| Crystal | System | Functional | Remark | Result |
|---|---|---|---|---|
| InSb (F-43m) with Ge replacing 6.25% of the In atoms (9.0×10²⁰ cm⁻³) | non-SOC calculation, ordered array of charge-neutral dopants, undoped r2SCAN+rVV10 cell parameters | LAK on r2SCAN geometries | not checked against measurements; its carriers are neither clearly free nor bound | doping-induced valence band edge shift (aligned at the host cores) -0.059 eV; spectral weight retained by the valence band edge 98 %; percentage contribution of germanium to the valence band maximum (VBM) 0.7 %; valence band edge spin splitting (minority minus majority) 0.006 eV |
| InAlP₂:Zn (P-4m2, 12.5% of In sites, [Zn] = 1.4×10²¹ cm⁻³) | ordered alloy, periodic dopants in charge state q = 0, undoped lattice parameters from r2SCAN, w/o SOC | r2SCAN meta-GGA | not checked against measurements | doping-induced valence band edge shift (aligned at the host cores) 0.117 eV; spectral weight retained by the valence band edge 97 %; percentage contribution of zinc to the valence band maximum (VBM) 3.8 %; dopant-induced CB edge shift (host-core reference) 0.118 eV; fraction of spectral weight preserved at the conduction band edge 100 %; Zn character of the CBM 2.7 % |
| AlP (F-43m) with Se on 1.56% of the P sites (3.8×10²⁰ cm⁻³) | periodic array of neutral dopants, at the undoped r2SCAN lattice, no spin-orbit coupling | LAK on r2SCAN geometries | not checked against measurements | doping-induced valence band edge shift (aligned at the host cores) -0.024 eV; spectral weight retained by the valence band edge 98 %; percentage contribution of selenium to the valence band maximum (VBM) 0.4 %; dopant-induced CB edge shift (host-core reference) -0.029 eV; fraction of spectral weight preserved at the conduction band edge 99 %; Se character of the CBM 1.3 % |
| carbon-doped Si₃Ge (P-4m2) containing 1.9×10²⁰ cm⁻³ of substitutional C_Si (0.521% of that sublattice) | ordered alloy, periodic neutral doping, site next to 4 Si atoms, host r2SCAN lattice (no dopant-induced strain), site symmetry -42m, without spin-orbit coupling | TASK on r2SCAN geometries | not checked against measurements; another form is close in energy, and other methods may prefer it | doping-induced valence band edge shift (aligned at the host cores) -0.002 eV; spectral weight retained by the valence band edge 99 %; percentage contribution of carbon to the valence band maximum (VBM) 0.3 %; dopant-induced CB edge shift (host-core reference) -0.009 eV; fraction of spectral weight preserved at the conduction band edge 99 %; C character of the CBM 0.0 % |